First-principles data

According to GGA-PBEsol, monoclinic TiV$_{4}$C$_{4}$ in C2/m has a mass density of 5.63 g/cm^3, a decomposition energy ΔE$_{d}$ (compound minus competing phases) of 12 meV/atom and a DOS at the Fermi level of 0.41 per eV per atom.
According to r2SCAN+rVV10, orthorhombic BaBe(CN$_{2}$)$_{2}$ in Pnma has a mass density of 3.44 g/cm^3 and a cohesion energy of 5.90 eV per atom.
At the r²SCAN level, tetragonal thallium metaphosphate in P$\bar{4}$2$_{1}$c shows a mass density of 5.83 g/cm^3, a decomposition energy ΔE$_{d}$ (compound minus competing phases) of -102 meV/atom and a cohesion energy of 4.78 eV per atom.
According to r2SCAN+D4, trigonal PtBi$_{6}$Te$_{2}$ in P$\bar{3}$m1 has a mass density of 9.85 g/cm^3, a decomposition energy ΔE$_{d}$ (compound minus competing phases) of 127 meV/atom and a DOS at the Fermi level of 0.301 per eV per atom.
According to r2SCAN+U, monoclinic Cu$_{2}$MoO$_{4}$ in P2/c has a mass density of 5.48 g/cm^3 and a decomposition energy ΔE$_{d}$ (compound minus competing phases) of 48 meV/atom.
At the r2SCAN+rVV10 level, orthorhombic AcTe$_{2}$S in Cmcm shows a mass density of 7.05 g/cm^3, a decomposition energy ΔE$_{d}$ (compound minus competing phases) of -43 meV/atom, a cohesion energy of 4.51 eV per atom and a DOS at the Fermi level of 0.16 per eV per atom.
According to r²SCAN, tetragonal Tb$_{2}$Au$_{2}$Sn in P4/mbm has a mass density of 11.76 g/cm^3, a decomposition energy ΔE$_{d}$ (compound minus competing phases) of 41 meV/atom and a DOS at the Fermi level of 0.39 per eV per atom.
According to r²SCAN, cubic Pm$_{3}$Pd$_{20}$P$_{7}$ in Fm$\bar{3}$m has a mass density of 9.70 g/cm^3, a decomposition energy ΔE$_{d}$ (compound minus competing phases) of 160 meV/atom and a DOS at the Fermi level of 0.36 per eV per atom.
According to r²SCAN, β-brass (CuZn) in Pm$\bar{3}$m has a mass density of 8.61 g/cm^3, a decomposition energy ΔE$_{d}$ (compound minus competing phases) of 2 meV/atom, a cohesion energy of 2.79 eV per atom and a DOS at the Fermi level of 0.23 per eV per atom. As measured, CuZn (Pm-3m) has a density of 8.32 g/cm³ (zhanghengite, calculated from X-ray cell).
At the r²SCAN level, MgZnS2 in I-42d shows a mass density of 3.03 g/cm^3, a decomposition energy ΔE$_{d}$ (compound minus competing phases) of 27 meV/atom and a cohesion energy of 3.58 eV per atom.
At the r²SCAN level, hexagonal Na$_{2}$PtGe$_{3}$ in P6$_{3}$/mmc shows a mass density of 7.03 g/cm^3, a decomposition energy ΔE$_{d}$ (compound minus competing phases) of 20 meV/atom, a cohesion energy of 3.56 eV per atom and a DOS at the Fermi level of 0.24 per eV per atom.
At the r²SCAN level, Sr4Ta3VO12 in C2/m shows a mass density of 7.33 g/cm^3, a decomposition energy ΔE$_{d}$ (compound minus competing phases) of 19 meV/atom, a cohesion energy of 6.69 eV per atom and a DOS at the Fermi level of 0.11 per eV per atom.
At the r²SCAN level, cubic ReO3 in Pm-3m shows a mass density of 7.39 g/cm^3, a decomposition energy ΔE$_{d}$ (compound minus competing phases) of -129 meV/atom, a cohesion energy of 5.72 eV per atom and a DOS at the Fermi level of 0.21 per eV per atom. As measured, it has a density of 7.43 g/cm³.
According to GGA-PBEsol, Hf2Zr3Ga3 in P63/mcm has a mass density of 8.94 g/cm^3 and a DOS at the Fermi level of 1.03 per eV per atom.
According to r2SCAN+rVV10, monoclinic CsZnInTe$_{3}$ in C2/c has a mass density of 5.12 g/cm^3, a decomposition energy ΔE$_{d}$ (compound minus competing phases) of 3 meV/atom and a cohesion energy of 2.89 eV per atom.
According to r2SCAN+U, monoclinic Ra$_{2}$BaCoO$_{4}$(O$_{2}$) in C2/c has a mass density of 6.78 g/cm^3 and a decomposition energy ΔE$_{d}$ (compound minus competing phases) of 50 meV/atom.
At the r2SCAN+rVV10 level, trigonal HgAs in P$\bar{3}$m1 shows a mass density of 8.53 g/cm^3 and a cohesion energy of 1.87 eV per atom.
According to r²SCAN, Nb12SnGe3 in R-3c has a mass density of 8.63 g/cm^3, a decomposition energy ΔE$_{d}$ (compound minus competing phases) of 39 meV/atom, a cohesion energy of 6.06 eV per atom and a DOS at the Fermi level of 1.41 per eV per atom.
According to r2SCAN+rVV10, trigonal magnesium bromide in P$\bar{3}$m1 has a mass density of 3.85 g/cm^3, a decomposition energy ΔE$_{d}$ (compound minus competing phases) of -929 meV/atom and a cohesion energy of 3.30 eV per atom. In the lab, it shows a density of 3720 kg/m³ (298 K) and a cohesive energy of 3.12 eV per atom (heats of formation).
According to r2SCAN+rVV10, rhombohedral NaMo$_{3}$Tc$_{3}$Te$_{6}$Se$_{2}$ in R3 has a mass density of 7.13 g/cm^3, a decomposition energy ΔE$_{d}$ (compound minus competing phases) of -8 meV/atom and a cohesion energy of 4.46 eV per atom.
At the rev-vdW-DF2 level, monoclinic LiMoOCl$_{2}$F$_{3}$ in C2/m shows a mass density of 2.61 g/cm^3.
According to r2SCAN+rVV10, B2 silver fluoride has a mass density of 8.16 g/cm^3, a decomposition energy ΔE$_{d}$ (compound minus competing phases) of -12 meV/atom and a cohesion energy of 3.19 eV per atom. Experimentally, AgF (Fm-3m) has a cohesive energy of 571 kJ/mol, or 2.96 eV per atom (heats of formation). Experimentally, AgF (rock salt (B1), Fm-3m) has a density of 7.076 g/cm³.
According to r2SCAN+rVV10, trigonal SrPbNdCoTi$_{2}$O$_{9}$ in P3c1 has a mass density of 7.17 g/cm^3 and a decomposition energy ΔE$_{d}$ (compound minus competing phases) of 26 meV/atom.
At the GGA-PBEsol level, hexagonal BaAg$_{4}$Cd in P6/mmm shows a mass density of 7.99 g/cm^3, a decomposition energy ΔE$_{d}$ (compound minus competing phases) of 81 meV/atom and a DOS at the Fermi level of 0.42 per eV per atom.